cubic Ni6AlGe (Fm-3m) | r²SCAN | volume: 11.0 Å³/atom
cubic IrPSe (P2_13) | r²SCAN | energy of formation: -0.74 eV/atom
hexagonal ScPdZn (P-62m) | r²SCAN | bulk modulus: 109 GPa
(110) tetragonal Sc2RhGa surface (P4/mmm) | r2SCAN+rVV10 | work function: 3.99 eV
thoreaulite (SnTa2O6), interstitial tantalum | r2SCAN, against HSE06's band edges | defect's donor level, below the conduction-band bottom: 0.63 eV | defect's acceptor level, above the valence-band top: 2.59 eV | defect's deepest level, from the nearer band edge: 1.20 eV
BaMg4Ge3 (P4/mmm) | r²SCAN | mean energy of a set of vacancies: 1.39 eV
triclinic Bi8Al16TeSe31 (P1) | HSEsol | net moment: 0.00 μB/atom
(010) monoclinic AgGeSiP3 surface (Cm) | the study of adsorption in HSE06+D4 (starting from r2SCAN's structures) | adsorption energy of O by HSE06+D4: -0.03 eV